Relaxed structures from a DFT study of a free-standing (101) film of 8 cation layers cut from polar orthorhombic (Pca21) Hf0.5Zr0.5O2; polar axis c, Hf and Zr in alternate planes, 1×2 cell, with 3 × (OH⁻ added on the positive face and H⁺ added on the negative face) per 74 Å² cell

They can include metastable forms, forms that only their symmetry keeps from distorting, and reference structures, such as a clean host or a free molecule. Many lattices were held, and may come from another functional. Learned potentials proposed many of the starting structures, and made any amorphous part.

A film (6 H, 16 Hf, 67 O and 16 Zr atoms), relaxed in r2SCAN+rVV10:
105
Lattice="5.0387 0 0 0 14.6084 0 0 0 30.4" pbc="T T F"
O 0.643 13.41 7.009
H 4.711 13.402 6.983
H 4.536 1.959 7.117
H 4.244 8.854 7.091
O 0.459 1.966 7.24
O 1.74 5.764 7.575
O 4.505 8.333 7.855
O 2.111 9.617 7.972
O 2.708 2.127 8.164
Zr 1.312 3.863 8.164
Zr 1.415 11.627 8.191
O 2.815 13.239 8.17
Hf 1.507 0.33 8.353
Hf 1.346 7.618 8.393
O 4.569 11.229 8.628
O 4.493 4.148 8.791
O 0.582 13.629 9.621
Zr 3.716 9.623 9.711
O 0.489 6.504 9.805
O 2.834 7.525 9.822
O 2.866 0.325 9.999
O 0.543 1.581 9.952
Zr 3.713 2.36 9.952
O 2.163 3.998 9.995
O 2.266 11.269 9.98
Hf 3.754 12.965 10.089
O 0.545 9.016 10.217
Hf 3.788 5.645 10.255
O 4.544 11.425 11.223
O 4.517 4.085 11.331
Zr 1.331 0.292 11.583
Zr 1.301 7.636 11.601
O 2.809 9.281 11.696
O 2.718 2.068 11.782
O 2.289 5.636 11.843
O 2.278 12.933 11.781
Hf 1.338 10.964 11.897
O 4.535 14.129 11.924
Hf 1.352 3.728 12.012
O 4.503 6.812 12.029
O 0.391 2.023 12.759
O 0.455 9.329 12.861
Zr 3.694 12.97 13.405
O 2.257 0.126 13.547
Zr 3.666 5.696 13.525
O 2.233 7.41 13.598
O 2.739 10.959 13.608
Hf 3.671 1.75 13.7
O 2.726 3.677 13.697
O 0.458 4.768 13.742
Hf 3.665 9.056 13.656
O 0.467 12.065 13.661
O 4.602 0.106 14.599
O 4.568 7.41 14.659
Zr 1.343 3.781 15.338
Zr 1.348 11.09 15.262
O 2.73 5.514 15.448
O 4.59 10.118 15.445
O 2.753 12.823 15.352
O 2.277 1.774 15.473
O 4.61 2.773 15.461
Hf 1.33 7.191 15.515
O 2.264 9.089 15.46
Hf 1.359 14.469 15.459
O 0.411 12.79 16.341
O 0.396 5.481 16.424
Zr 3.663 9.222 17.042
Zr 3.688 1.878 17.081
O 2.296 10.969 17.217
O 2.764 14.493 17.246
O 0.427 0.84 17.254
O 2.324 3.607 17.261
Hf 3.671 5.279 17.344
O 2.738 7.193 17.299
O 0.371 8.159 17.258
Hf 3.688 12.587 17.281
O 4.672 3.545 18.213
O 4.637 10.892 18.183
Zr 1.35 -0.001 18.826
Zr 1.309 7.307 18.873
O 2.726 1.715 19.046
O 2.648 9.077 18.983
O 4.677 13.52 18.994
O 2.202 5.322 19.07
O 4.581 6.218 19.117
O 2.295 12.662 19.106
Hf 1.394 3.38 19.214
Hf 1.293 10.777 19.256
O 0.323 8.964 19.949
O 0.471 1.555 20.036
Zr 3.757 12.608 20.616
Zr 3.54 5.495 20.677
O 2.282 7.217 20.813
Hf 3.587 8.836 20.757
O 0.435 11.75 20.838
O 2.769 3.548 20.902
O 0.303 4.348 20.907
Hf 3.773 1.734 20.963
O 2.901 10.679 21.011
O 3.186 14.465 21.264
H 0.438 3.845 21.728
H 0.414 7.118 21.884
O 4.482 7.132 21.861
O 4.522 2.265 22.732
H 4.979 1.777 23.417

A film (6 H, 16 Hf, 67 O and 16 Zr atoms), relaxed in r2SCAN+rVV10:
105
Lattice="5.0387 0 0 0 14.6084 0 0 0 28.9" pbc="T T F"
O 0.638 13.431 7.027
H 4.706 13.421 7.004
H 4.532 1.981 7.139
H 4.218 8.849 7.105
O 0.455 1.989 7.26
O 1.727 5.779 7.601
O 4.501 8.347 7.875
O 2.11 9.629 7.992
O 2.704 2.145 8.19
Zr 1.303 3.88 8.193
Zr 1.413 11.646 8.204
O 2.812 13.259 8.188
Hf 1.501 0.349 8.373
Hf 1.337 7.632 8.421
O 4.568 11.246 8.64
O 4.484 4.164 8.822
O 0.578 13.643 9.639
Zr 3.714 9.637 9.722
O 0.487 6.515 9.84
O 2.833 7.536 9.842
O 2.859 0.342 10.022
O 0.535 1.595 9.969
Zr 3.706 2.376 9.979
O 2.156 4.011 10.024
O 2.264 11.287 9.992
Hf 3.75 12.982 10.105
O 0.542 9.026 10.232
Hf 3.781 5.659 10.283
O 4.542 11.439 11.234
O 4.511 4.106 11.365
Zr 1.326 0.309 11.607
Zr 1.299 7.647 11.626
O 2.806 9.296 11.705
O 2.711 2.083 11.808
O 2.273 12.949 11.798
O 2.29 5.647 11.869
Hf 1.337 10.979 11.903
O 4.529 14.14 11.942
Hf 1.345 3.744 12.048
O 4.496 6.849 12.07
O 0.378 2.027 12.768
O 0.463 9.351 12.882
Zr 3.687 12.989 13.42
O 2.25 0.135 13.578
Zr 3.666 5.704 13.556
O 2.23 7.419 13.616
O 2.745 10.974 13.613
Hf 3.666 1.758 13.724
O 2.718 3.682 13.732
Hf 3.665 9.06 13.659
O 0.466 12.083 13.677
O 0.458 4.789 13.768
O 4.6 0.104 14.62
O 4.564 7.448 14.712
Zr 1.35 11.089 15.247
Zr 1.347 3.802 15.386
O 4.594 10.133 15.446
O 2.75 12.829 15.383
O 2.278 1.773 15.512
O 4.62 2.769 15.456
O 2.74 5.541 15.466
Hf 1.336 7.206 15.546
O 2.277 9.097 15.455
Hf 1.342 14.483 15.508
O 0.404 5.508 16.438
O 0.415 12.788 16.389
Zr 3.705 9.186 17.026
Zr 3.695 1.909 17.087
O 2.307 10.942 17.203
O 0.389 0.822 17.285
O 2.335 3.649 17.267
O 2.747 7.201 17.329
O 0.434 8.216 17.315
Hf 3.677 12.585 17.284
O 2.758 14.477 17.319
Hf 3.679 5.295 17.377
O 4.696 3.565 18.169
O 4.658 10.881 18.158
Zr 1.349 14.586 18.901
O 2.678 1.761 19.025
Zr 1.377 7.281 18.957
O 2.721 9.117 19
O 4.631 6.292 19.105
Hf 1.331 10.721 19.109
O 2.301 12.574 19.097
O 4.652 13.473 19.119
O 2.325 5.293 19.155
Hf 1.308 3.458 19.321
O 0.346 1.624 19.988
O 0.399 9.025 20.017
Zr 3.742 5.404 20.748
Zr 3.629 12.762 20.694
Hf 3.608 1.539 20.799
O 0.363 4.411 20.842
O 2.355 7.261 20.835
Hf 3.637 8.848 20.786
O 2.35 14.486 20.826
O 0.52 11.773 20.896
O 2.897 3.379 21.074
O 3.024 10.738 21.153
H 0.765 11.248 21.665
H 0.505 7.148 21.896
O 4.572 7.154 21.874
H 0.463 14.393 21.89
O 4.531 14.4 21.881
